monoclinic SrAu$_{3}$Sn$_{2}$ (C2/m) / r²SCAN / L*: 82 / colour parameter a*: 1 / color parameter b*: 0.00 / C* value in CIELAB color space: 1